r2SCAN meta-GGA predicts that Cu [Fm-3m] (in tension along [211], other stresses relaxed) (remark: past the first instability in r2SCAN) has a strain energy at 10% tensile strain of 46.6 meV/atom, a strain energy at 12.5% tensile strain of 67.9 meV/atom, a strain energy at 15% tensile strain of 90.9 meV/atom, a strain energy at 17.5% tensile strain of 114.7 meV/atom, a strain energy at 20% tensile strain of 138.5 meV/atom and a strain energy at 22.5% tensile strain of 161.9 meV/atom.

rev-vdW-DF2 gives the reaction Mo((CH3)3CN)2(N(CH3)2)* → Mo((CH3)3CN)(N(CH3)2)* + (CH3)3CN* on Si-terminated Mo5Si3(110) (remark: this method puts whole depositions too far uphill; a ligand is bound by another atom than usual) a reaction energy relative to isolated adsorbed species, without coadsorbate interactions of -1.60 eV.

r2SCAN meta-GGA gives an O atom (bonded to 4 Ga at 1.88 to 2.14 Å) in gallium zinc oxide (amorphous, 5 Ga per 1 Zn) (pristine, quenched model 7) (remark: such values missed their lab check; a learned potential made the glass) a C_Q(¹⁷O) of -1.82 MHz and a quadrupolar asymmetry parameter η_Q of 0.79.

transition-state theory on HSE06-D3(BJ)//r²SCAN+rVV10 with a ωB97M-V cluster correction predicts that the etch step (*Ge)2(*GeF)GeF + HF(g) → (*Ge)2GeF2 + *GeHF (HF breaking the Ge-Ge dimer bond) on Ge(100)-2×1 with the dangling bond of every dimer atom saturated by one F (simulation box with 1.28 nm² in-plane area) (remark: r2SCAN+rVV10 missed its lab check on barriers) has a common logarithm of the rate coefficient in s⁻¹ for crossing the barrier from the adsorbed state at 25 °C of -10.8, a common logarithm of the rate coefficient in s⁻¹ for crossing the barrier from the adsorbed state at 250 °C of -0.7 and a common logarithm of the rate coefficient in s⁻¹ for crossing the barrier from the adsorbed state at 600 °C of 4.6.

HSE06 hybrid DFT predicts that H interstitial in amorphous In-Si-O (In:Si = 5:1) (realization no. 4 of the 155-atom cell, electron chemical potential at the CBM, atomic reference ½H₂) (remark: a learned potential made the glass; not checked against measurements; the trap may ionise in a larger cell; includes a lasting rearrangement of the glass) has a formation energy of a hydroxyl with two nearby trapped electrons at the most stable site in charge state -1 of 0.02 eV.

r2SCAN meta-GGA predicts that an added boron atom in amorphous TaN (in a single cell, at the most stable site, nearest Ta atoms at 2.18, 2.21, 2.21, 2.25, 2.30, 2.37 Å, bare DFT energy without ZPE) (remark: not checked against measurements; a most stable site has a host atom moved to another place, and a lower one may have been missed; a learned potential made the glass) has an E_sol per atom at the most stable site, α-rhombohedral B reference of -0.72 eV.

HSE06 on r²SCAN+rVV10 geometries gives polar orthorhombic (Pca21) HfO2 with Ti on 6.25% of the cation sites ((111) film at -2% biaxial strain, one quasi-random Hf30Ti2O64 cell, uniform polarization reversal through the tetragonal structure) (remark: not checked against measurements) a transition-state energy for polarization switching, relative to the initial polar state of 46.5 meV per formula unit.

DD-PBE0 on HSE06 geometries gives the aluminum–cadmium complex (AlGa–CdGa) in wurtzite gallium mononitride [P6₃mc] (charge 0, spin 1/2, about Cs symmetry, nucleus: Ga with 4 N at 1.93 to 1.95 Å, 1.94 Å from the atom with the most spin, mean of 2 alike) (remark: the isotropic part lacks core polarization) a Fermi contact term for ⁶⁹Ga of -85.4 MHz and an axial hyperfine coupling constant b of ⁶⁹Ga (with A∥ = a + 2b) of 1.66 MHz.